band alignment in G0W0 (on r2SCAN's bands) gives the (100) PbAuO2 surface (space group P-1) (remark: about 0.4 eV less on a face of like energy) a ΔE_c relative to Si (G₀W₀, lowest-energy surface) of 0.39 eV.